Calculated properties

[r²SCAN] CdBe4Te5 (I-4m2, tetragonal): shear modulus = 32 GPa, Young's modulus = 81 GPa
[r2SCAN+rVV10] RbSiF5 (P-3m1, trigonal): shear modulus = 8 GPa, Young's modulus = 19 GPa
[r2SCAN+U] La2Ni2O5 (C2/c, monoclinic): shear modulus = 41 GPa, Young's modulus = 111 GPa
[LDA] ThPdSn (Pnma): shear modulus = 46 GPa, Young's modulus = 122 GPa
[r²SCAN] Ga2Ge2S5 (Pna21): shear modulus = 19 GPa, Young's modulus = 47 GPa
[r²SCAN] ScMgHf14C8N8 (Pm, monoclinic): shear modulus = 196 GPa, Young's modulus = 467 GPa
[r²SCAN] Re2FeNi12Rh8B6 (Fm-3m, cubic): shear modulus = 84 GPa, Young's modulus = 227 GPa
[r²SCAN] Ba4Ag3Si20 clathrate: shear modulus = 39 GPa, Young's modulus = 99 GPa